Calculated properties

Within HLE17, the Re_V defect in tetragonal scheelite bismuth vanadate (I4₁/a) (substitution level 1/4) is found to have a net μ_spin per cell of 0.000 μ_B and a largest atomic spin magnetic moment of 0.413 μ_B.

Within DFT-PBEsol, the (1 0 0) Hf₂MoSi₂ surface (P4/mbm) (t_film = 9.9 Å) is found to have an E_vac − EF of 4.15 eV.

Within DFT-r2SCAN, TiVN (P2₁/c) is found to have a heat of formation of -1.27 eV atom⁻¹.

Within DFT-PBEsol, the (001) surface of IrCo8 (I4/mmm) (7.0 Å film) is found to have a mean nearest-neighbour distance of 2.381 Å, a film thickness (nucleus to nucleus) of 5.336 Å and a closest atom–atom distance of 2.355 Å.

A neutral Se vacancy (site 4 of 4) in W2MoVSe8 (Pmm2) (24-atom cell) was studied in DFT-r2SCAN, where its spin polarization near EF equals 17.14 %, its net μ_spin per cell equals 1.972 μ_B and its largest atomic spin magnetic moment equals 1.150 μ_B.

Measurements on Si0.8C0.2 (alloy, amorphous) find a band gap of 2.0 eV (film, plasma-deposited from SiH4 and C2H4). Within DFT (LDA), Si4C (C2) is found to have a calculated largest gap near EF of 0.447 eV and a calculated HOMO-LUMO gap of 0.447 eV.

the (112̄0) BaLaPd₂P₂ surface (P3̄m1) (t_film = 8.4 Å) was studied in DFT-HSE06, where its E_vac − EF equals 3.57 eV.

Within DFT-r2SCAN, DyAgTe₂ (P4̄2₁m) is found to have a cell volume per atom of 30.2 Å^3/atom.